Relaxed structures from a DFT study of interstitial C at the 30° Shockley partial in Ge (Fd-3m)

They can include metastable forms and reference structures, such as a clean host or a free molecule. Learned potentials proposed many of the starting structures, and made any amorphous part.

The defect in the dipole's cell (CGe576, charge -2), relaxed in r2SCAN:
577
Lattice="21.4749 -19.7064 0.976 20.3655 19.7064 -0.8394 0 0 16.0607" pbc="T T T"
Ge 12.513 9.432 -0.353
Ge 28.774 10.237 -0.27
Ge 14.791 12.774 -0.349
Ge 17.225 6.147 -0.164
Ge 26.502 6.957 -0.165
Ge 19.509 9.44 -0.159
Ge 26.469 9.408 -0.184
Ge 14.838 10.29 -0.246
Ge 17.132 13.588 -0.181
Ge 17.286 3.689 -0.086
Ge 24.256 3.686 -0.054
Ge 24.193 6.142 -0.118
Ge 19.542 6.976 -0.129
Ge 21.834 10.244 -0.142
Ge 21.832 12.705 -0.124
Ge 24.153 13.514 -0.141
Ge 24.186 15.971 -0.082
Ge 17.168 16.081 -0.146
Ge 19.546 16.844 -0.058
Ge 21.949 2.868 -0.035
Ge 19.758 -0.41 0.095
Ge 15.201 0.406 0.082
Ge 22.061 0.411 0.076
Ge 17.584 -3.685 0.228
Ge 19.888 -2.865 0.201
Ge 12.936 -0.431 0.162
Ge 12.963 -2.903 0.293
Ge 26.875 -2.87 0.288
Ge 29.322 -6.97 0.431
Ge 10.742 -6.312 0.469
Ge 31.661 -6.149 0.504
Ge 10.733 -3.904 0.464
Ge 31.612 -3.667 0.499
Ge 8.404 -7.035 0.59
Ge 6.129 -2.901 0.704
Ge 6.214 -0.416 0.879
Ge 33.923 -2.844 0.975
Ge 3.968 0.431 0.972
Ge 41.218 -0.385 1.064
Ge 38.929 0.518 1.108
Ge 4.248 2.889 1.204
Ge 6.614 3.685 1.285
Ge 34.644 3.6 1.391
Ge 6.656 6.152 1.372
Ge 34.614 6.091 1.508
Ge 34.098 -0.423 1.567
Ge 9.003 6.937 1.584
Ge 11.349 10.264 1.635
Ge 13.715 6.137 1.745
Ge 29.947 7.035 1.731
Ge 29.933 9.466 1.73
Ge 9.6 -0.661 1.807
Ge 11.44 2.807 1.758
Ge 32.285 2.979 1.762
Ge 13.76 3.672 1.838
Ge 27.663 6.159 1.845
Ge 16.043 6.968 1.82
Ge 16.016 9.434 1.768
Ge 25.309 10.227 1.834
Ge 18.335 10.277 1.833
Ge 18.328 12.752 1.83
Ge 18.466 2.867 1.949
Ge 27.713 3.703 1.914
Ge 20.711 6.152 1.892
Ge 23.029 6.962 1.89
Ge 22.993 9.419 1.866
Ge 25.299 12.678 1.851
Ge 20.668 13.537 1.883
Ge 20.707 15.999 1.941
Ge 23.044 16.811 1.941
Ge 25.418 2.87 1.967
Ge 20.777 3.692 1.961
Ge 16.295 -0.415 2.143
Ge 23.226 -0.413 2.1
Ge 30.031 -0.416 2.118
Ge 11.749 0.379 2.142
Ge 18.597 0.413 2.103
Ge 25.514 0.412 2.084
Ge 18.795 -16.748 2.21
Ge 21.119 -15.958 2.177
Ge 21.058 -3.689 2.221
Ge 16.417 -2.871 2.233
Ge 23.368 -2.87 2.229
Ge 21.154 -13.504 2.253
Ge 16.526 -12.699 2.304
Ge 23.477 -12.697 2.269
Ge 16.52 -10.245 2.338
Ge 23.485 -10.238 2.303
Ge 18.832 -9.42 2.298
Ge 25.811 -9.433 2.349
Ge 18.805 -6.964 2.287
Ge 25.793 -6.97 2.332
Ge 21.117 -6.146 2.277
Ge 14.124 -3.706 2.3
Ge 28.052 -3.693 2.343
Ge 14.167 -6.158 2.357
Ge 28.119 -6.158 2.409
Ge 9.573 -3.02 2.44
Ge 30.367 -2.849 2.42
Ge 30.496 -10.285 2.512
Ge 11.888 -9.447 2.487
Ge 11.875 -7.013 2.499
Ge 32.143 0.655 2.495
Ge 32.841 -6.958 2.564
Ge 7.246 -6.227 2.621
Ge 35.209 -6.21 2.727
Ge 7.264 -3.786 2.659
Ge 35.243 -3.752 2.838
Ge 7.572 0.366 2.812
Ge 37.587 -2.874 2.916
Ge 2.82 -0.421 2.948
Ge 0.539 0.429 2.988
Ge 37.87 -0.412 3.119
Ge 35.624 0.421 3.274
Ge 7.805 2.816 3.276
Ge 35.706 2.888 3.455
Ge 10.18 6.073 3.627
Ge 33.458 6.953 3.552
Ge 10.176 3.577 3.692
Ge 31.133 3.877 3.744
Ge 31.105 6.282 3.728
Ge 12.514 6.932 3.727
Ge 12.515 9.413 3.672
Ge 26.471 9.42 3.838
Ge 14.858 10.215 3.781
Ge 28.781 10.241 3.768
Ge 14.873 12.676 3.785
Ge 14.957 2.856 3.891
Ge 28.892 2.881 3.908
Ge 17.28 3.685 3.933
Ge 17.219 6.146 3.851
Ge 24.198 6.146 3.904
Ge 19.536 6.981 3.887
Ge 26.506 6.968 3.86
Ge 19.504 9.449 3.855
Ge 21.831 10.251 3.873
Ge 21.827 12.715 3.89
Ge 17.198 13.527 3.872
Ge 24.155 13.519 3.873
Ge 17.25 15.99 3.949
Ge 24.192 15.98 3.93
Ge 21.953 2.872 3.986
Ge 24.26 3.689 3.971
Ge 19.589 16.817 3.982
Ge 19.788 -0.411 4.112
Ge 26.618 -0.418 4.136
Ge 15.083 0.404 4.132
Ge 22.081 0.415 4.104
Ge 28.881 0.408 4.095
Ge 22.237 -16.809 4.17
Ge 17.637 -15.954 4.236
Ge 24.573 -15.986 4.196
Ge 17.587 -3.694 4.241
Ge 19.888 -2.867 4.217
Ge 12.773 -0.455 4.24
Ge 17.672 -13.505 4.303
Ge 24.628 -13.524 4.278
Ge 19.989 -12.692 4.27
Ge 26.965 -12.717 4.345
Ge 19.992 -10.237 4.303
Ge 22.311 -9.423 4.306
Ge 15.338 -6.975 4.349
Ge 22.286 -6.966 4.294
Ge 24.606 -6.156 4.322
Ge 17.643 -6.148 4.296
Ge 24.54 -3.697 4.262
Ge 12.965 -2.902 4.317
Ge 26.85 -2.87 4.309
Ge 13.078 -10.306 4.429
Ge 26.987 -10.247 4.371
Ge 15.364 -9.426 4.355
Ge 29.329 -6.955 4.442
Ge 29.326 -9.439 4.49
Ge 10.692 -6.176 4.503
Ge 31.668 -6.107 4.532
Ge 10.676 -3.714 4.501
Ge 31.67 -3.613 4.473
Ge 8.395 -7.02 4.62
Ge 6.161 -2.933 4.71
Ge 34.071 -2.879 4.817
Ge 6.37 -0.464 4.829
Ge 4.056 0.404 4.944
Ge 32.288 0.637 5.015
Ge 41.255 -0.417 5.126
Ge 34.444 -0.443 5.2
Ge 38.992 0.427 5.17
Ge 4.254 2.872 5.21
Ge 6.617 3.671 5.28
Ge 6.659 6.142 5.376
Ge 34.602 3.769 5.5
Ge 34.598 6.202 5.567
Ge 9.004 6.93 5.593
Ge 32.306 2.99 5.669
Ge 11.345 10.259 5.65
Ge 11.411 2.788 5.788
Ge 13.705 6.122 5.77
Ge 16.038 6.947 5.846
Ge 29.974 6.998 5.784
Ge 16.022 9.41 5.812
Ge 29.948 9.436 5.764
Ge 13.744 3.651 5.859
Ge 27.737 3.693 5.92
Ge 27.675 6.148 5.862
Ge 20.71 6.157 5.908
Ge 23.027 6.963 5.906
Ge 22.987 9.42 5.882
Ge 25.303 10.226 5.854
Ge 18.344 10.255 5.871
Ge 18.347 12.723 5.897
Ge 25.288 12.676 5.874
Ge 20.679 13.533 5.916
Ge 30.254 -0.374 6.013
Ge 18.469 2.866 5.964
Ge 25.434 2.867 5.987
Ge 20.777 3.696 5.978
Ge 20.725 15.995 5.986
Ge 23.057 16.812 5.967
Ge 16.327 -0.419 6.115
Ge 23.225 -0.413 6.145
Ge 18.618 0.412 6.098
Ge 25.517 0.411 6.143
Ge 18.772 -16.808 6.208
Ge 21.091 -15.975 6.19
Ge 21.054 -3.688 6.239
Ge 16.421 -2.876 6.241
Ge 23.361 -2.87 6.248
Ge 21.14 -13.518 6.268
Ge 16.531 -12.673 6.325
Ge 23.465 -12.7 6.285
Ge 23.481 -10.239 6.316
Ge 18.834 -9.413 6.316
Ge 18.805 -6.96 6.307
Ge 25.799 -6.963 6.343
Ge 21.116 -6.144 6.295
Ge 14.129 -3.716 6.319
Ge 28.09 -3.672 6.337
Ge 11.578 0.354 6.263
Ge 16.523 -10.228 6.356
Ge 25.811 -9.428 6.365
Ge 11.887 -7.054 6.45
Ge 14.172 -6.171 6.361
Ge 28.131 -6.144 6.419
Ge 30.421 -2.821 6.405
Ge 30.493 -10.291 6.526
Ge 11.909 -9.501 6.453
Ge 32.831 -6.965 6.581
Ge 9.535 -3.005 6.588
Ge 7.233 -6.229 6.651
Ge 7.236 -3.792 6.71
Ge 35.19 -6.205 6.754
Ge 35.223 -3.755 6.814
Ge 37.569 -2.877 6.933
Ge 2.848 -0.418 6.95
Ge 7.394 0.407 6.92
Ge 0.545 0.42 7.029
Ge 37.804 -0.403 7.137
Ge 35.525 0.387 7.206
Ge 9.53 -0.652 7.255
Ge 7.773 2.839 7.304
Ge 35.697 2.845 7.454
Ge 10.17 6.079 7.647
Ge 33.456 6.982 7.619
Ge 10.16 3.586 7.71
Ge 31.161 6.136 7.749
Ge 12.507 6.937 7.744
Ge 12.509 9.419 7.693
Ge 31.213 3.671 7.782
Ge 14.85 10.231 7.804
Ge 28.778 10.23 7.78
Ge 14.852 12.698 7.824
Ge 14.969 2.853 7.905
Ge 28.912 2.874 7.927
Ge 17.285 3.687 7.948
Ge 17.224 6.144 7.874
Ge 24.196 6.142 7.919
Ge 19.54 6.978 7.91
Ge 26.508 6.953 7.874
Ge 19.507 9.441 7.891
Ge 26.471 9.405 7.851
Ge 21.832 10.245 7.895
Ge 21.827 12.705 7.919
Ge 24.148 13.514 7.896
Ge 17.178 13.552 7.908
Ge 21.956 2.869 8.001
Ge 24.265 3.686 7.986
Ge 17.216 16.026 7.99
Ge 24.181 15.971 7.958
Ge 19.567 16.831 8.01
Ge 19.759 -0.411 8.142
Ge 26.788 -0.412 8.116
Ge 15.198 0.405 8.116
Ge 22.063 0.412 8.136
Ge 29.108 0.424 8.06
Ge 22.225 -16.814 8.183
Ge 17.625 -15.98 8.238
Ge 24.568 -15.993 8.201
Ge 19.886 -2.866 8.236
Ge 12.934 -0.433 8.193
Ge 17.668 -13.521 8.31
Ge 24.625 -13.532 8.286
Ge 19.984 -12.698 8.285
Ge 19.993 -10.24 8.317
Ge 22.312 -9.422 8.321
Ge 22.294 -6.963 8.306
Ge 17.635 -6.143 8.313
Ge 24.615 -6.149 8.334
Ge 17.582 -3.688 8.26
Ge 24.558 -3.688 8.266
Ge 12.961 -2.904 8.322
Ge 26.877 -2.871 8.306
Ge 26.965 -12.731 8.354
Ge 26.983 -10.26 8.382
Ge 15.358 -9.421 8.375
Ge 15.328 -6.973 8.368
Ge 13.059 -10.271 8.471
Ge 29.318 -9.45 8.504
Ge 29.32 -6.969 8.454
Ge 10.742 -6.317 8.494
Ge 31.649 -6.119 8.549
Ge 10.732 -3.907 8.49
Ge 31.658 -3.634 8.465
Ge 8.404 -7.04 8.63
Ge 6.123 -2.9 8.738
Ge 34.027 -2.867 8.74
Ge 6.209 -0.415 8.899
Ge 3.962 0.429 8.989
Ge 41.178 -0.397 9.179
Ge 38.854 0.451 9.245
Ge 4.247 2.886 9.226
Ge 34.748 -0.567 9.285
Ge 6.612 3.683 9.309
Ge 6.653 6.149 9.4
Ge 34.632 3.672 9.55
Ge 34.623 6.137 9.596
Ge 8.999 6.933 9.613
Ge 11.338 10.263 9.672
Ge 9.597 -0.659 9.825
Ge 11.438 2.807 9.789
Ge 32.354 2.851 9.801
Ge 13.712 6.137 9.782
Ge 29.989 6.966 9.764
Ge 16.014 9.427 9.836
Ge 29.953 9.416 9.761
Ge 32.584 0.406 9.94
Ge 13.758 3.672 9.869
Ge 27.75 3.681 9.94
Ge 20.711 6.15 9.927
Ge 27.685 6.138 9.874
Ge 16.041 6.964 9.859
Ge 23.028 6.962 9.922
Ge 22.993 9.418 9.9
Ge 25.31 10.225 9.866
Ge 18.334 10.272 9.892
Ge 18.326 12.745 9.93
Ge 25.301 12.677 9.883
Ge 20.667 13.532 9.933
Ge 18.465 2.866 9.982
Ge 25.449 2.861 9.996
Ge 20.777 3.691 9.993
Ge 20.706 15.992 10.007
Ge 23.044 16.808 9.989
Ge 23.292 -0.41 10.134
Ge 30.278 -0.413 10.105
Ge 18.589 0.412 10.139
Ge 25.611 0.405 10.12
Ge 18.744 -16.785 10.24
Ge 21.08 -15.98 10.207
Ge 16.288 -0.417 10.176
Ge 11.745 0.379 10.171
Ge 21.139 -13.519 10.284
Ge 16.536 -12.68 10.338
Ge 23.465 -12.706 10.297
Ge 23.48 -10.244 10.33
Ge 18.837 -9.411 10.328
Ge 18.811 -6.957 10.316
Ge 21.125 -6.139 10.306
Ge 14.121 -3.71 10.329
Ge 21.071 -3.683 10.251
Ge 28.068 -3.695 10.342
Ge 16.415 -2.873 10.264
Ge 23.386 -2.867 10.26
Ge 16.524 -10.231 10.366
Ge 25.807 -9.436 10.377
Ge 25.794 -6.972 10.357
Ge 14.165 -6.163 10.384
Ge 28.12 -6.161 10.434
Ge 30.384 -2.866 10.404
Ge 30.488 -10.289 10.544
Ge 11.896 -9.466 10.5
Ge 11.876 -7.027 10.518
Ge 9.573 -3.018 10.465
Ge 32.817 -6.961 10.603
Ge 7.246 -6.223 10.652
Ge 7.266 -3.783 10.69
Ge 35.172 -6.204 10.811
Ge 35.153 -3.745 10.769
Ge 7.573 0.369 10.832
Ge 37.478 -2.824 10.962
Ge 2.853 -0.427 10.98
Ge 0.586 0.426 11.031
Ge 37.669 -0.343 11.293
Ge 7.805 2.817 11.302
Ge 35.743 3.026 11.618
Ge 33.453 6.989 11.609
Ge 10.175 3.58 11.721
Ge 10.178 6.076 11.659
Ge 12.51 9.426 11.714
Ge 31.186 3.729 11.793
Ge 31.147 6.173 11.763
Ge 12.51 6.943 11.758
Ge 28.789 10.229 11.782
Ge 14.842 10.265 11.821
Ge 14.954 2.856 11.922
Ge 17.216 6.146 11.888
Ge 24.204 6.141 11.927
Ge 19.535 6.974 11.921
Ge 26.514 6.959 11.881
Ge 19.506 9.439 11.898
Ge 26.477 9.412 11.863
Ge 21.831 10.248 11.907
Ge 14.786 12.734 11.919
Ge 21.835 12.71 11.928
Ge 24.16 13.517 11.905
Ge 17.126 13.577 11.927
Ge 21.961 2.868 12.01
Ge 28.914 2.864 11.954
Ge 17.276 3.685 11.964
Ge 24.269 3.683 11.991
Ge 24.205 15.977 11.965
Ge 17.142 16.072 12.01
Ge 19.538 16.823 12.024
Ge 19.8 -0.411 12.133
Ge 33.517 -0.274 12.106
Ge 22.1 0.412 12.118
Ge 29.112 0.409 12.123
Ge 22.251 -16.808 12.187
Ge 24.581 -15.984 12.216
Ge 19.894 -2.866 12.245
Ge 26.79 -0.411 12.16
Ge 15.074 0.404 12.162
Ge 17.677 -15.883 12.285
Ge 17.698 -13.45 12.335
Ge 24.628 -13.524 12.304
Ge 20.013 -12.659 12.304
Ge 20.008 -10.21 12.333
Ge 22.326 -9.404 12.335
Ge 22.302 -6.949 12.322
Ge 17.646 -6.145 12.325
Ge 17.59 -3.691 12.27
Ge 24.574 -3.682 12.289
Ge 12.964 -2.904 12.346
Ge 26.899 -2.87 12.332
Ge 12.766 -0.456 12.27
Ge 26.963 -12.722 12.373
Ge 26.98 -10.255 12.399
Ge 15.365 -9.42 12.387
Ge 15.34 -6.971 12.378
Ge 24.623 -6.142 12.351
Ge 13.07 -10.281 12.468
Ge 29.312 -9.452 12.523
Ge 29.311 -6.976 12.473
Ge 10.694 -6.179 12.524
Ge 10.677 -3.715 12.526
Ge 31.578 -3.674 12.468
Ge 35.752 0.732 12.485
Ge 8.4 -7.028 12.641
Ge 31.637 -6.149 12.59
Ge 33.844 -2.702 12.56
Ge 6.17 -2.928 12.741
Ge 6.395 -0.461 12.856
Ge 4.091 0.406 12.967
Ge 39.131 0.494 13.143
Ge 41.338 -0.428 13.169
Ge 4.26 2.875 13.235
Ge 6.619 3.672 13.308
Ge 6.66 6.142 13.405
Ge 34.596 3.911 13.588
Ge 34.591 6.312 13.645
Ge 9.001 6.934 13.624
Ge 11.335 10.29 13.682
Ge 11.408 2.791 13.819
Ge 32.338 3 13.816
Ge 13.702 6.128 13.799
Ge 29.976 6.982 13.781
Ge 16.008 9.429 13.839
Ge 29.949 9.426 13.774
Ge 13.741 3.657 13.889
Ge 27.728 3.688 13.947
Ge 20.713 6.149 13.935
Ge 27.675 6.144 13.885
Ge 16.033 6.963 13.876
Ge 23.029 6.96 13.93
Ge 22.993 9.416 13.909
Ge 25.308 10.223 13.878
Ge 18.332 10.268 13.893
Ge 18.334 12.742 13.906
Ge 25.296 12.673 13.9
Ge 20.673 13.534 13.94
Ge 18.469 2.866 13.99
Ge 25.431 2.863 14.01
Ge 20.779 3.69 14.001
Ge 20.719 15.997 14.002
Ge 23.058 16.813 13.99
Ge 16.326 -0.419 14.139
Ge 23.253 -0.412 14.148
Ge 18.617 0.411 14.116
Ge 25.556 0.406 14.127
Ge 32.487 0.591 14.111
Ge 18.867 -16.751 14.21
Ge 21.158 -15.931 14.209
Ge 30.257 -0.384 14.218
Ge 21.171 -13.483 14.297
Ge 23.488 -12.678 14.315
Ge 23.493 -10.222 14.347
Ge 18.846 -9.394 14.348
Ge 18.814 -6.945 14.337
Ge 21.127 -6.134 14.324
Ge 14.129 -3.715 14.35
Ge 21.067 -3.68 14.266
Ge 16.421 -2.875 14.27
Ge 23.379 -2.867 14.273
Ge 11.576 0.356 14.295
Ge 16.547 -12.637 14.364
Ge 16.534 -10.2 14.391
Ge 25.819 -9.419 14.397
Ge 25.804 -6.955 14.378
Ge 14.172 -6.169 14.392
Ge 28.099 -3.676 14.384
Ge 11.9 -9.481 14.487
Ge 11.883 -7.04 14.481
Ge 28.133 -6.147 14.456
Ge 30.432 -2.843 14.462
Ge 30.495 -10.289 14.556
Ge 32.906 -6.934 14.603
Ge 9.541 -3.004 14.618
C 36.039 0.912 14.58
Ge 7.239 -6.229 14.671
Ge 7.244 -3.791 14.737
Ge 35.126 -5.781 14.753
Ge 34.962 -2.61 14.811
Ge 37.456 -2.578 14.942
Ge 2.906 -0.421 14.974
Ge 0.63 0.435 15.038
Ge 7.396 0.409 14.957
Ge 37.752 -0.079 15.053
Ge 9.532 -0.651 15.296
Ge 34.515 -0.152 15.27
Ge 7.771 2.842 15.336
Ge 35.874 2.8 15.312
Ge 10.159 3.59 15.743
Ge 10.172 6.084 15.676
Ge 33.423 7.047 15.671
Ge 31.147 3.767 15.822
Ge 31.122 6.209 15.794
Ge 12.508 6.948 15.774
Ge 14.97 2.854 15.933
Ge 28.875 2.891 15.97
Ge 28.975 0.433 16.125
Ge 22.255 -16.798 16.208
Ge 24.59 -15.984 16.233
Ge 17.735 -15.919 16.245
Ge 26.698 -0.416 16.165
Ge 17.7 -13.479 16.34
Ge 24.636 -13.523 16.317
Ge 20.011 -12.67 16.315
Ge 20.007 -10.22 16.348
Ge 22.296 -6.955 16.339
Ge 17.637 -6.139 16.344
Ge 24.557 -3.688 16.304
Ge 26.973 -12.726 16.385
Ge 26.987 -10.256 16.415
Ge 15.36 -9.412 16.412
Ge 22.323 -9.41 16.353
Ge 15.331 -6.965 16.402
Ge 24.616 -6.146 16.369
Ge 13.047 -10.222 16.516
Ge 29.32 -9.449 16.535
